Calculated properties

amorphous SiO2 with an areal fluorine density of 4.1 atoms/nm², etch step (*O)2SiF2 + CF3(g) → (*O)SiF2(CF3) + *O• (CF3• breaking the Si-O back bond, from the Si side), 1.45 nm² cell, site where one silicon atom initially has bonds of 1.56 and 1.58 Å to fluorine and 1.60 and 1.61 Å to oxygen and loses the 1.61 Å bond / r2SCAN+rVV10 (remark: one patch of a glass that a learned potential made; one site of one small amorphous model; the surface is metastable, as it has a lower form; charges from the smooth valence density) / Bader charge of the reacting O atom at the transition state: -0.94 e / Bader charge of the reacting Si atom at the transition state: 3.16 e / Bader charge of the reacting C atom at the transition state: 1.30 e
amorphous HfO2 with 6.7×10¹⁴ OH/cm², reaction Hf(NMe2)4 → HfC8H24N4(H)* (in which the surface's O-H bond parts, with what it took from the surface in brackets; Hf(NMe2)4 = tetrakis(dimethylamido)hafnium) at a full inhibitor layer of chlorotrimethylsilane (bound by SiMe3Cl + H* → SiC3H9* + HCl; 2.5 per nm²), less one molecule per cell,, supercell area of 1.19 nm² / r2SCAN+rVV10 (remark: one patch of a glass that a learned potential made) / Bader charge of the reacting O atom at the transition state: -1.34 e / Bader charge of the reacting H atom at the transition state: 0.57 e / Bader charge of the reacting N atom at the transition state: -1.23 e